Computed values

Calculations on germanium-doped AlSb (F-43m) with a dopant concentration of 5.4×10²⁰ atoms/cm³ (3.12% of the antimony replaced) (periodic dopant array, charge state q = 0, cell fixed to the undoped r2SCAN+rVV10 lattice, no SOC) with r²SCAN (remark: not checked against measurements) yield a number of valence-band holes per acceptor of 1. With TASK on r2SCAN geometries, we obtain for arsenic-doped CdTe (F-43m) with a dopant concentration of 9.0×10²⁰ atoms/cm³ (6.25% of the tellurium replaced) (periodic dopant array, charge state q = 0, cell fixed to the undoped r2SCAN+rVV10 lattice, no SOC) (remark: not checked against measurements) a number of valence-band holes per acceptor of 1.